Computed values

1. cubic CoAl [#221], V_Co–Cl complex, Cl next to 8 Al and 5 Co: r2SCAN meta-GGA (remark: run without spin, though r2SCAN would give the crystal moments; rough, from a coarse k-mesh) defect relaxation volume 10.8 Å3